- clean Ta(110), C atom (in C14H17Ru; bonded to H, 2 C and Ru; one of 4 alike) of reacted Ru(EtCp)2 (split into C14H17Ru (on Ta) and H (on Ta)), adsorbed at a surface density of 0.81 × 10¹⁴ per cm²: r²SCAN ΔSCF on r²SCAN+rVV10 geometries (remark: its lab check passed, but had no case like this; other products may be lower; a charge-transfer final state, so the main line may lie higher) core-level C 1s binding energy (from the Fermi level, calibrated to one measured line) 284.57 eV
- a-InGaZnO4 (6.9 OH/nm²), C atom (in C4H13N2OSn; bonded to 3 H and N; C-N 1.46 Å; one of 2 alike) of the adsorbed product of the step O-Sn(NMe2)3* + H2O → O-Sn(NMe2)2(OH)* + HNMe2 (earlier: Sn(NMe2)4 binds at O-H and loses NMe2 as HNMe2), adsorbed at a surface density of 0.86 × 10¹⁴ per cm²: r²SCAN ΔSCF on r²SCAN+rVV10 geometries (remark: its lab check passed, but had no case like this; one small patch, and a learned potential made the glass; the surface is metastable, as it has a lower form; the product may have lower forms) core-level C 1s binding energy (from the vacuum level of the adsorbate-free surface, calibrated to one measured line) 289.64 eV
- hydroxyl-terminated α-Al2O3(0001) at a bridging OH coverage of 15.3 nm⁻², C atom (in C4H10AlO3; bonded to 2 H, O and C) of the adsorbed product of the step O-AlEt2* + O3 → O-AlEt(CH2CH2-OOOH)* (earlier: AlEt3 monomer binds at O-H and loses Et as C2H6), adsorbed at a surface density of 0.73 × 10¹⁴ per cm²: r²SCAN ΔSCF on r²SCAN+rVV10 geometries (remark: its lab check passed, but had no case like this; the product may have lower forms) core-level C 1s binding energy (from the vacuum level of the adsorbate-free surface, calibrated to one measured line) 290.38 eV
- amorphous SiO2 surface with OSiMe3 and OH densities of 2.1 and 2.1 nm⁻², respectively, C atom (in C2HF3O2; bonded to 3 F and C) of reacted CF3COOH (turned into C3H4F3O2 (with CH3 from the slab, on Si)), adsorbed at a surface density of 0.69 × 10¹⁴ per cm²: PBEsol ΔSCF on r²SCAN+rVV10 geometries (remark: its lab check passed, but had no case like this; one small patch, and a learned potential made the glass; the surface is metastable, as it has a lower form; other products may be lower) core-level C 1s binding energy (from the vacuum level of the adsorbate-free surface, calibrated to one measured line) 296.82 eV